DFT results

Formula	System	Theory	Remark	Energy relative to AbC AcB stacking [meV per unit cell]	Interlayer spacing between the facing atomic planes [Å]
antiparallel bilayer of CdI2-type ZnI2 midway between AbC AcB and AbC BaC stacking	sites lettered from the bottom, anions in capitals	r2SCAN+rVV10	not checked against measurements	13.86	3.683